formula & case & method & remark & W 4f7/2 binding energy (referenced to the Fermi level, calibrated to one measured line) [eV] & W 4f7/2 core-level shift with respect to the substrate line [eV] \\
\hline
bare W(110) & surface W atom (bonded to 10 W, and to C and Ru of the adsorbate; level with the adsorbate-free surface's top heavy atom) beside intact adsorbed RuCp2, coverage 0.88 per nm² & RPBE ΔSCF on r2SCAN+rVV10 geometries & its lab check passed, but had no case like this; partly dissociated, with a bond stretched by over 18% & 31.33 & -0.06 \\